DFT-PBEsol predicts that α-anhydrous magnesium sulfate (uniaxial [010] strain of +0.8%) has an E(ε) − E(0) of 0.153 meV/atom and an axial stress under uniaxial loading (tensile positive) of 0.933 GPa.